Computed values

formula; space group; method; total DOS at the Fermi energy calculated with SOC [per eV per atom]
YbNiGa; Pnma; r²SCAN; 1.72
ordered Zr0.5Ti0.5Te2; C2/m; r2SCAN+rVV10; 0.33
Ca3Ga2Sn2; C2/m; r²SCAN; 0.30
Ag4Au3Zn; C2/m; r²SCAN; 0.26
Pt8Ga3Ge; Pm; r²SCAN; 0.33
HfNbTe4; P-3m1; r2SCAN+rVV10; 0.40
Fe2Pd5Au2; C2/m; r²SCAN; 0.57
YMgSn3; Pbcm; r²SCAN; 0.43